* LaAgPb (P63mc): DFT-PBEsol volume 26.5 Å³ per atom
* Pb7SSe5Te (R3m), +1.5% uniaxial strain along [0001]: GFN1-xTB (tight binding) volume 26.4 Å³ per atom
* Ta2MoGe2Si4 (C2), at 6 GPa: DFT (r2SCAN) lattice constant a 4.719 Å, lattice constant b 8.263 Å, lattice constant c 6.549 Å, density 9.305 g/cm³, mean distance to the nearest neighbour 2.543 Å
* SrAg2S2 (C2/c): hybrid DFT (HSE06) formation energy -0.97 eV per atom
* Ba2Ni2Pd2Sb3 (I-4m2): vdW-DF2 formation energy -0.52 eV per atom
* La3Cu (Cmcm): PET-OMat-S (machine-learned potential) bulk modulus 33 GPa
* TiZrS2Se2 (P-3m1): rVV10 density of states within about 0.2 eV of the Fermi level 0.298 states/eV per atom, shear modulus (Hill average) 23.29 GPa, Young's modulus (Hill average) 57.95 GPa, elastic constant C11 109.9 GPa, elastic constant C12 24.41 GPa, elastic constant C13 14.29 GPa
* Sn3Br4I2 (P-3m1), -2% biaxial strain in the (0001) plane: r²SCAN+rVV10 strain normal to the (0001) plane 2.357 %
* MoSeTe (P63mc): DFT (LDA) (remark: doubtful: it includes the strain energy of another functional's geometry) formation energy -0.49 eV per atom
* C10H12As2 (P-1): DFT (LDA) (remark: doubtful) mean electron effective mass 3.39 electron masses
* Lu8O8H7F (R3m), at 15 GPa: DFT-PBEsol hole mass (harmonic mean over directions) 1.178 m_e
* Pt2GaS3 (Cm): DFT-PBEsol formation energy -0.38 eV per atom